Computed values

compound  symmetry  system  theory  computed band gap [eV]
AsGaSZn  R3m  +2.25% biaxial strain in the (0001) plane  DFT-HSE06  1.85